formula & space group & system & functional & result \\
\hline
K3AuSn4 & Pmmn & - & r2SCAN+rVV10, averaged at 300 K & mean hole effective mass m$_{h}$* 0.48 m_e \\
TaScN$_{2}$ & I4$_{1}$/amd, #141 & - & r²SCAN & ρ 9.80 g/cm3; crystal binding energy relative to isolated atoms 7.09 eV per atom; density of states at the Fermi level 0.255 per eV per atom \\
BiAcO$_{2}$Se & Cm, #8 & - & r²SCAN & static ε$_{r}$ 26.1 \\
GaLu$_{3}$O$_{6}$ & Cmc2$_{1}$, #36 & - & DD-r2SCANH with spin-orbit coupling & difference between the lowest direct and fundamental band gaps (E$_{dir}$ − E$_{g}$) in DD-r2SCANH 0.08 eV \\
PdCuBe2 & P4/mmm & - & r²SCAN & ρ 7.50 g/cm3; E$_{compound}$ − E$_{competing}$ phases 28 meV/atom; crystal binding energy relative to isolated atoms 4.21 eV per atom; density of states at the Fermi level 0.26 per eV per atom \\
TlBiF4 & P4/mmm & temperature: 300 & PET-OMAD, anharmonic (SCPH), at 300 K (on a structure that the potential relaxed and DFT didn't) & volume at 300 K from SCPH with a machine-learned potential 17.84 Å³ per atom \\
Al$_{3}$ScC$_{3}$ & P6$_{3}$/mmc, #194 & - & DD-r2SCANH & difference between the lowest direct and fundamental band gaps (E$_{dir}$ − E$_{g}$) in DD-r2SCANH 1.52 eV \\
ordered MnSe$_{0.5}$S$_{0.5}$ & R$\bar{3}$m, #166 & - & r²SCAN & V/N 18.5 Å³ per atom \\